Computed values

With r2SCAN on HSE06 geometries, we obtain for the Ca-Cd pair (CaGa–CdGa) in wurtzite gallium mononitride (charge +1, spin 3/2, about C1 symmetry, nucleus: Ga with 4 N at 1.91 to 1.94 Å, 5.45 Å from the atom with the most spin) (remark: a state with opposed spins is lower; the ground state is unsure; the isotropic part lacks core polarization; in a test radical the isotropic part was over 25% off the all-electron value) a Fermi contact term for ⁶⁹Ga of -32.4 MHz and an anisotropic part (A∥ − a_iso)/2 of the ⁶⁹Ga hyperfine interaction of -0.43 MHz.